Calculated properties

We ran r2SCAN meta-GGA on BiBa2 (No. 139) and found that its energy of formation is -1.00 eV/atom.